a near-interface V_Ga at Al2O3/Ga-terminated GaAs(001) (9.0 Å into the GaAs from interface 2, the lower cation-terminated (001) face of GaAs against Al2O3, at a site bonded to 4 As) was studied in HSE06 (remark: one site in one model; a metastable level; the defect moves or rebonds away from this site; not converged with the cell's size; this method missed its lab check), where its energy of the +1/0 transition level relative to the valence-band edge of GaAs equals 0.91 eV, its (+1/0) charge transition level below the CBM of GaAs equals 0.34 eV, its trap energy E_T − E_V for the +1/0 transition, with respect to the a-Al2O3 valence band equals 3.71 eV, its trap level (+1/0) below E_C of a-Al2O3 equals 1.73 eV, its energy of the +1/-1 transition level relative to the valence-band edge of GaAs equals 0.50 eV and its energy of the 0/-1 transition level relative to the valence-band edge of GaAs equals 0.10 eV. a Ga vacancy near the HfO2/GaAs(110) interface (5.0 Å into GaAs from interface 2, lower (110) face of GaAs against HfO2, site bonded to 4 As) was studied in HISS (remark: one site in one model; a metastable level in HSE06; a broken-symmetry spin state; the same calculation in HSE06 missed its lab check), where its energy of the -1/-2 transition level relative to the valence-band edge of GaAs equals 0.60 eV.